We ran ωB97M-V//ωB97X-D3(BJ) on gaseous CHFClBr (name: bromochlorofluoromethane) and found that its Br(4p) character of the attached electron's orbital after anion fragmentation is 90 %, its C(2p) character of the attached electron's orbital after anion fragmentation is 6 % and its rms radius of the added electron's orbital after fragmentation of the anion is 1.7 Å.